Computed values

Pb2MgSSe2 (space group Cmc21, no. 36)
functional: WC
remark: doubtful: it includes the strain energy of another functional's geometry
ΔEf: -0.8 eV/atom

ZnSrB2O5 (space group C2, no. 5)
functional: r2SCAN+D4
ΔEf: -2.6 eV/atom

PdScAs (space group Pnma, no. 62)
functional: PET-OMat-S (machine-learned potential)
ΔEf: -1.1 eV/atom

BeMgGe2As4 (space group I-4, no. 82)
functional: r²SCAN
ΔEf: -0.3 eV/atom

CuAl2Ta (space group P4/mmm, no. 123)
functional: r²SCAN
ΔEf: -0.3 eV/atom

ordered SrGa1.5Al0.5 (space group Cm, no. 8)
functional: N12
ΔEf: -0.4 eV/atom

SnSi6C (space group P-42m, no. 111)
functional: SCAN+rVV10
ΔEf: 0.3 eV/atom

MgCd3Te4 (space group I-42m)
functional: MS1
ΔEf: -0.6 eV/atom

TaAlSi (space group P3212)
functional: LDA
remark: doubtful: it includes the strain energy of another functional's geometry
ΔEf: -0.4 eV/atom

CaLiSn (space group I4/mmm)
functional: r²SCAN
ΔEf: -0.5 eV/atom

GeRu2O6 (space group P-31m)
functional: PBEsol
ΔEf: -1.2 eV/atom

Nb3TaPN3 (space group Cm, no. 8)
functional: optB88-vdW
remark: doubtful: it includes the strain energy of another functional's geometry
ΔEf: -1.1 eV/atom